Computed values

We ran r²SCAN on PbPdIO6 (space group C2) and found that its Pb 6s PDOS per atom integrated over occupied states is 1.9, its centre of gravity of the occupied Pb 6s states with respect to the top of the valence band is -6.10 eV, its Pb 6p PDOS per atom integrated over occupied states is 0.7, its centre of gravity of the occupied Pb 6p states with respect to the top of the valence band is -4.55 eV, its Pd 4d PDOS per atom integrated over occupied states is 8.1 and its centre of gravity of the occupied Pd 4d states with respect to the top of the valence band is -3.44 eV.

We ran r²SCAN on orthorhombic ScNi₄Ga₂ intermetallic (space group Fmmm, no. 69) and found that its Ga 4p PDOS per atom integrated over occupied states is 2.5 and its occupied Ga 4p band center relative to the Fermi level is -3.85 eV.

We ran r²SCAN on orthorhombic Na₃PaS₄ (sodium protactinium sulfide) (space group Cmmm, no. 65) and found that its Pa 6d PDOS per atom integrated over occupied states is 2.7, its Pa 5f PDOS per atom integrated over occupied states is 1.7, its centre of gravity of the occupied Pa 5f states with respect to the top of the valence band is -0.98 eV, its S 3p PDOS per atom integrated over occupied states is 4.7 and its centre of gravity of the occupied S 3p states with respect to the top of the valence band is -1.42 eV.

We ran r²SCAN on monoclinic YNi₃CuAl intermetallic (space group P2/m, no. 10) and found that its Al 3p PDOS per atom integrated over occupied states is 2.5 and its occupied Al 3p band center relative to the Fermi level is -3.58 eV.

We ran r²SCAN+rVV10 on La8As3Te4Se (space group R-3m) and found that its La 5d PDOS per atom integrated over occupied states is 2.1, its La 4f PDOS per atom integrated over occupied states is 0.2, its occupied La 4f band center relative to the Fermi level is -2.25 eV, its As 4s PDOS per atom integrated over occupied states is 1.5, its occupied As 4s band center relative to the Fermi level is -10.63 eV and its As 4p PDOS per atom integrated over occupied states is 3.7.

When orthorhombic V₆IrGa intermetallic (space group Amm2, no. 38) is calculated with r²SCAN, the Ga 4p PDOS per atom integrated over occupied states is 2.8 and the occupied Ga 4p band center relative to the Fermi level is -3.22 eV.

When tetragonal ScMnFeC₂ (scandium manganese iron carbide) (space group I-4m2, no. 119) is calculated with r²SCAN, the C 2p PDOS per atom integrated over occupied states is 3.4 and the occupied C 2p band center relative to the Fermi level is -4.89 eV.

We ran r²SCAN on tetragonal Y₅Al₂Te (yttrium aluminum telluride) (space group I4/mcm, no. 140) and found that its Y 4d PDOS per atom integrated over occupied states is 2.1, its occupied Y 4d band center relative to the Fermi level is -1.53 eV, its Al 3p PDOS per atom integrated over occupied states is 2.5, its occupied Al 3p band center relative to the Fermi level is -1.62 eV, its Te 5s PDOS per atom integrated over occupied states is 1.6 and its occupied Te 5s band center relative to the Fermi level is -12.61 eV.

We ran r²SCAN on monoclinic Ti₄Zn₂In₅ intermetallic (space group P2/m, no. 10) and found that its In 5p PDOS per atom integrated over occupied states is 2.4 and its occupied In 5p band center relative to the Fermi level is -3.22 eV.

When tetragonal TiPd₅Al₂ intermetallic (space group I4/mmm, no. 139) is calculated with r²SCAN, the Ti 3d PDOS per atom integrated over occupied states is 2.6, the occupied Ti 3d band center relative to the Fermi level is -2.64 eV, the Pd 4d PDOS per atom integrated over occupied states is 9.3, the occupied Pd 4d band center relative to the Fermi level is -3.88 eV, the Al 3p PDOS per atom integrated over occupied states is 2.2 and the occupied Al 3p band center relative to the Fermi level is -4.46 eV.

When RaLa2F8 (space group C2/m) is calculated with r²SCAN, the La 5d PDOS per atom integrated over occupied states is 0.9, the centre of gravity of the occupied La 5d states with respect to the top of the valence band is -1.87 eV, the La 4f PDOS per atom integrated over occupied states is 0.2, the centre of gravity of the occupied La 4f states with respect to the top of the valence band is -1.09 eV, the F 2p PDOS per atom integrated over occupied states is 5.6 and the centre of gravity of the occupied F 2p states with respect to the top of the valence band is -1.10 eV.

When CaRh2Sn (space group P4/mmm) is calculated with r²SCAN, the Rh 4d PDOS per atom integrated over occupied states is 8.7, the occupied Rh 4d band center relative to the Fermi level is -2.14 eV, the Sn 5s PDOS per atom integrated over occupied states is 1.4, the occupied Sn 5s band center relative to the Fermi level is -8.21 eV, the Sn 5p PDOS per atom integrated over occupied states is 2.8 and the occupied Sn 5p band center relative to the Fermi level is -3.42 eV.

We ran r²SCAN+U on MnGeF4 (space group Pmn21) and found that its F 2p PDOS per atom integrated over occupied states is 5.7 and its centre of gravity of the occupied F 2p states with respect to the top of the valence band is -4.27 eV.

When hexagonal ZrV₂B₆ (zirconium vanadium boride) (space group P6/mmm, no. 191) is calculated with r²SCAN, the Zr 4d PDOS per atom integrated over occupied states is 3.1, the occupied Zr 4d band center relative to the Fermi level is -4.51 eV, the V 3d PDOS per atom integrated over occupied states is 3.8, the occupied V 3d band center relative to the Fermi level is -2.75 eV, the B 2p PDOS per atom integrated over occupied states is 2.5 and the occupied B 2p band center relative to the Fermi level is -5.48 eV.

When triclinic La₄Ti₃O₁₂ (lanthanum titanium oxide) (space group P-1, no. 2) is calculated with r²SCAN, the La 5d PDOS per atom integrated over occupied states is 1.1, the centre of gravity of the occupied La 5d states with respect to the top of the valence band is -2.28 eV, the La 4f PDOS per atom integrated over occupied states is 0.2, the centre of gravity of the occupied La 4f states with respect to the top of the valence band is -1.32 eV, the Ti 3d PDOS per atom integrated over occupied states is 2.0 and the centre of gravity of the occupied Ti 3d states with respect to the top of the valence band is -2.65 eV.

We ran r²SCAN on SrRhCuSb2 (space group P4/nmm) and found that its Sb 5p PDOS per atom integrated over occupied states is 3.8 and its occupied Sb 5p band center relative to the Fermi level is -3.57 eV.